First-principles data

Formula & System & Functional & Remark & Average bond length for the stretching mode [Å] \\
\hline
low-cristobalite SiO$_2$(101) (single-silanol coverage: 4.9 nm⁻²) & band of the antisymmetric C-H stretch of CH3 bonded to C (4 modes per cell) at the reacting site after the step O-H* + Hf(MeCp)2Me(OMe) → O-Hf(MeCp)2Me* + MeOH, in-plane cell area of 1.6 nm² & rev-vdW-DF2 & the product may have lower forms & 1.102 \\